DFT results

r²SCAN+rVV10 run on Mg2In2Bi3 (space group P-1) finished: elastic stiffness constant C11 = 59.3 GPa, elastic stiffness constant C12 = 29.4 GPa, elastic stiffness constant C13 = 32.8 GPa, elastic stiffness constant C22 = 60.1 GPa, elastic stiffness constant C23 = 36.2 GPa, elastic stiffness constant C33 = 51.0 GPa
r²SCAN+rVV10 run on Rb3U3SnSe8 (space group R-3m) finished: E_F-referenced center of mass of the occupied Sn 5s partial DOS = -5.55 eV, Sn 5p PDOS per atom integrated over occupied states = 1.7, Se 4p PDOS per atom integrated over occupied states = 4.6, E_F-referenced center of mass of the occupied Se 4p partial DOS = -2.93 eV
r2SCAN meta-GGA run on SrMg3Ag9 (space group C2/m) finished: hyperbolic bandwidth = 0.00 eV, average interband contribution to Im(ε) in the 800–2500 nm range = 50
r2SCAN meta-GGA run on Ca3GaSi3 (space group Imm2) finished: bulk modulus B_0 = 59 GPa
r2SCAN meta-GGA run on CaMg2RuH8 (space group P-3m1) finished: electron effective mass m_n* (density of states) = 1.5 m_e, CB effective density of states at room temperature = 4.4e+19 per cm³, gap to the next-higher conduction band = 1.21 eV, hole effective mass = 1.1 m_e, m*_DOS,h = 2.8 m_e, effective valence band density of states (300 K) = 1.2e+20 per cm³
r2SCAN meta-GGA run on Na4Sn3S8 (space group C2/c) finished: bulk modulus B_0 = 31 GPa
r2SCAN meta-GGA run on Fe2RuGa (space group F-43m) finished: logarithmic volume derivative of the magnetic moment = 0.58, inverse volume compressibility = 195 GPa
r²SCAN+rVV10 run on Ca6RhPt (space group Amm2) finished: Ca 3d contribution to N(E_F) in states per eV per Ca atom = 0.40, Rh 4d contribution to N(E_F) in states per eV per Rh atom = 0.25, Pt 5d contribution to N(E_F) in states per eV per Pt atom = 0.081
r2SCAN meta-GGA run on Ti3Ta2Mo3 (space group Immm) finished: real part of the dielectric function at 633 nm = -2.0, ε_2 at 633 nm = 24
r²SCAN+rVV10 run on demicheleite-(Cl) (bismuth sulfide chloride) (space group Pnma) finished: mean Bader charge on bismuth atoms = 1.48 e, mean Bader charge on sulfur atoms = -0.81 e, mean Bader charge on chlorine atoms = -0.67 e
r²SCAN+rVV10 run on C9H5NO3 (space group Pbcn) finished: mean atomic volume = 10.3 Å³ per atom
r²SCAN+rVV10 run on Na3TlCl6 (space group C2) finished: electron effective mass at 2° from [101] = 0.95 m_e, electron m* (∥ b) = 1.4 m_e, conduction-band effective mass along the [10−1] axis = 2.1 m_e
r2SCAN meta-GGA run on Sr3Cu2Si2 (space group C2/m) finished: ρλ along the worst axis = 61.9 ×10⁻¹⁶ Ω m²
r2SCAN meta-GGA run on FePt (space group C2/m) finished: mean Bader charge on iron atoms = 0.73 e, mean Bader charge on platinum atoms = -0.73 e
r2SCAN meta-GGA run on Mg5Ga3 (space group I4/mcm) finished: plasma energy = 5.32 eV, root mean square (RMS) electron velocity on the Fermi surface = 8.11 ×10⁵ m/s, ρ·λ = 15.1 ×10⁻¹⁶ Ω m², minimum plasma frequency = 5.29 eV, maximum Drude plasma frequency = 5.37 eV, ρ × λ (best axis) = 15.0 ×10⁻¹⁶ Ω m²
r2SCAN meta-GGA run on Y3Pd4Zn4 (space group Immm) finished: CIELAB lightness L* = 83, a* = 0.00, CIELAB b* = 11, colour coordinate C* (CIELAB) = 11
r2SCAN meta-GGA run on Gd2WO6 (space group P2/c) finished: bulk modulus divided by modulus of rigidity = 2.16, longitudinal acoustic velocity = 5.48 km s⁻¹, transverse elastic wave velocity v_t = 2.93 km s⁻¹, Debye-averaged speed of sound = 3.28 km s⁻¹, Debye temperature θ_D = 416 K, minimum lattice thermal conductivity = 1.1 W/(m·K)
r2SCAN meta-GGA run on V4CrCo (space group P4/mmm) finished: ρλ along the worst axis = 18.8 ×10⁻¹⁶ Ω m², spin polarization of the current = -14 %
r²SCAN+U+rVV10 shifted to the HSE06 gap run on FeSb2O3Br2 (space group P-1) finished: zero-frequency electronic refractive index = 2.19, high-frequency dielectric constant ε_∞ = 4.81, refractive index n (λ = 589 nm) = 2.31, Δn (long-wavelength limit) = 0.234, refractive-index anisotropy at 589 nm = 0.309, reciprocal dispersive power = 13
r2SCAN meta-GGA run on BaAu2Al4 (space group Pnma) finished: plasma energy = 3.47 eV, root mean square (RMS) electron velocity on the Fermi surface = 5.61 ×10⁵ m/s, ρ·λ = 25.5 ×10⁻¹⁶ Ω m², minimum plasma frequency = 2.13 eV, maximum Drude plasma frequency = 5.16 eV, ρ × λ (best axis) = 12.1 ×10⁻¹⁶ Ω m²
r2SCAN meta-GGA run on HfNi5P4 (space group Immm) finished: ρλ along the worst axis = 25.7 ×10⁻¹⁶ Ω m²
r2SCAN meta-GGA run on Ti2PdPtCu2Al2 (space group P-4m2) finished: plasma energy = 2.67 eV, root mean square (RMS) electron velocity on the Fermi surface = 2.94 ×10⁵ m/s, ρ·λ = 22.1 ×10⁻¹⁶ Ω m², minimum plasma frequency = 2.60 eV, maximum Drude plasma frequency = 2.70 eV, ρ × λ (best axis) = 21.1 ×10⁻¹⁶ Ω m²
r2SCAN meta-GGA run on Nb14AlSn (space group P4/mmm) finished: volume-normalised absorption cross-section of a small spherical particle in water over 400–700 nm = 13 μm²/μm³, volume-normalised absorption cross-section of a small spherical particle in water over 700–1350 nm = 3.3 μm²/μm³
r2SCAN meta-GGA run on Na4Sc3RuO8 (space group R-3m) finished: spacing between the uppermost valence band and the next one of like spin = 0.05 eV
r2SCAN meta-GGA run on LiSrScS3 (space group P21/m) finished: shortest Li–S bond length = 2.32 Å, shortest Sc–S bond length = 2.58 Å, shortest Sr–S bond length = 3.01 Å
r²SCAN+U run on Ba3CuSb2O9 (space group C2/m) finished: E_form = -2.26 eV atom⁻¹
r²SCAN+rVV10 run on Pd4SnTe5 (space group C2/m) finished: hyperbolic bandwidth = 0.00 eV, average interband contribution to Im(ε) in the 800–2500 nm range = 33
r2SCAN meta-GGA run on SrCaAu (space group I4mm) finished: Ca quadrupolar coupling constant C_Q (absolute value) = 1.02 MHz, highest NQR transition frequency for Ca = 0.218 MHz
r2SCAN meta-GGA run on La7Nb3W4O30 (space group P-1) finished: W 5d PDOS per atom integrated over occupied states = 3.0, occupied W 5d band center relative to the valence band maximum = -4.17 eV, O 2p PDOS per atom integrated over occupied states = 4.8, occupied O 2p band center relative to the valence band maximum = -2.05 eV
r²SCAN+rVV10 shifted to the HSE06 gap run on K3Tl3GeBr8 (space group R-3m) finished: optical absorption edge at 1 μm⁻¹ (direct transitions only) = 3.88 eV, calculated absorption onset relative to the band gap = 0.05 eV, optical absorption edge at 10 μm⁻¹ (direct transitions only) = 4.51 eV, linear absorption coefficient (direct transitions, 589 nm) = 0.00 per μm, theoretical maximum power conversion efficiency of a 0.5 μm thick solar cell from direct absorption = 0.1 %
r2SCAN meta-GGA run on ordered SrIn0.25Ga0.75 (space group Pmm2) finished: calculated bandgap = 0.00 eV
r2SCAN meta-GGA run on VCr2Mn (space group Immm) finished: volume-normalised absorption cross-section of a small spherical particle in water over 400–700 nm = 9.2 μm²/μm³, volume-normalised absorption cross-section of a small spherical particle in water over 700–1350 nm = 3.1 μm²/μm³